DFT results

formula; space group; case; method; remark; result; experiment
cubic MoO3; No. 198; -; a learned potential, on slabs that it relaxed and DFT didn't; -; "mean surface energy γ of the equilibrium morphology (slabs relaxed by ML force field, not by DFT) 0.46 J/m2; percentage area of the dominant form in the equilibrium habit, from slabs optimised with a machine-learned interatomic potential and not DFT 45 %; equilibrium crystal shape (ECS) flatness (slabs relaxed by ML potential, not DFT) 1; elongation of the equilibrium crystal shape from slabs relaxed with a machine-learned potential rather than DFT 1; Wulff shape sphericity (MLIP-relaxed slabs, no DFT relaxation) 0.92"; -
hexagonal KIrO2; No. 194; -; the study of doping limits (r2SCAN, against HSE06's band edges); -; "p-type pinning level E_pin − E_VBM -2.80 eV; n-type doping limit below the CBM 2.54 eV"; -
orthorhombic Rh3In5GaTe; No. 42; (101) surface; r²SCAN; -; adsorption energy of the undissociated CO2 molecule with the r²SCAN meta-GGA -0.23 eV; -
monoclinic Cs2Cu3Se4; No. 12; -; r²SCAN; -; net magnetic moment μ 0.00 μB/atom; -
orthorhombic Pd2IrSbTe2; No. 62; -; GGA-PBEsol; -; formation energy per atom -0.30 eV per atom; -
trigonal LiBiSeI2; No. 158; -; HSE; -; calculated smallest direct gap 1.69 eV; -
rhombohedral Rb3TlSn4O6; No. 146; -; r²SCAN; -; formation energy per atom -1.44 eV per atom; -
tetragonal KHf2N3; No. 139; temperature: 300, mass of: K, mass: 133.0; Boltzmann equation in r2SCAN, with K's mass set to 133; -; "relative coherence contribution to the lattice thermal conductivity at 300 K (BTE, r2SCAN, one element's mass changed) 1.00 %; four-phonon scattering fraction for heat-carrying modes at 300 K from the Boltzmann transport equation with r2SCAN and an altered atomic mass for one element 6.0 %; mean free path above which phonons carry half of the heat at 300 K (Boltzmann transport equation, r²SCAN, altered mass for one element) 67.7 nm; lattice thermal conductivity along the a axis at 300 K from the Boltzmann transport equation in r2SCAN with the atomic mass of one element changed 21.09 W m-1 K-1; r2SCAN lattice thermal conductivity κ_lat in the b direction at 300 K from the Boltzmann transport equation with one element's mass altered 21.09 W m-1 K-1; κph ∥ c (300 K, phonon BTE, DFT-r2SCAN, modified mass for one element) 19.73 W m-1 K-1"; -
orthorhombic CsTbMnS3; No. 63; (010) surface; the study of adsorption in HSE06+D4 (starting from r2SCAN+rVV10's structures); -; adsorption energy E_ads of CO calculated using HSE06 with the D4 dispersion correction -0.21 eV; -
tetragonal Cs2CdSiO4; No. 82; -; HSE; -; formation energy per atom -2.01 eV per atom; -
cubic Co2BeAl; No. 225; (210) surface, spin-restricted; r²SCAN; -; surface energy 2.97 J/m2; -
Sr5LaSn4O14; Cm; -; r2SCAN+rVV10; -; "rigidity modulus 59 GPa; Young modulus 155 GPa"; -
tetragonal AuPaO4; No. 140; -; r²SCAN; -; net magnetic moment μ 0.00 μB/atom; -
cubic TaNi12Si3; No. 229; -; GGA-PBEsol; -; "rigidity modulus 106 GPa; Young modulus 276 GPa"; -
triclinic Ag8Ru8O27; No. 2; -; r²SCAN; the magnetic order is undecided; net magnetic moment μ 0.01 μB/atom; -
monoclinic Zn4TiW3O12; No. 8; -; a fit to the RPA's screening (on r2SCAN's bands); -; screening parameter μ 1.44 Å⁻¹; -
PtSi2; Fm-3m; -; r²SCAN; -; "rigidity modulus 22 GPa; Young modulus 64 GPa"; -
tetragonal BiOBr; P4/nmm; -; r2SCAN+rVV10; -; "rigidity modulus 28 GPa; Young modulus 68 GPa"; -
orthorhombic CoIrPd8; No. 65; -; r²SCAN; -; incompressibility 196 GPa; -
LiBiF6; P-3; (0001) surface; r2SCAN+rVV10; about 1.0 eV less on a face of like energy; "semilocal ionization energy 10.97 eV; semi-local DFT electron affinity (EA) 9.74 eV"; -
monoclinic Ti2Mo2N5; No. 12; (010) surface; r²SCAN; -; surface energy 1.27 J/m2; -
orthorhombic ordered MgPtW1.5Mo0.5S8; No. 35; -; r2SCAN+rVV10; -; "theoretical density 4.15 g/cm³; signed distance to the hull of all other phases (positive above) 279 meV per atom; atomisation energy per atom 4.60 eV per atom"; -
tetragonal PbBiAl2O5F; No. 84; -; r²SCAN; -; formation energy per atom -2.48 eV per atom; -
hexagonal CF; No. 186; -; HSE; -; calculated energy band gap 4.68 eV; CF (fluorographene): optical gap 3.1 eV (fluorinated graphene paper, approximate, optical transmission)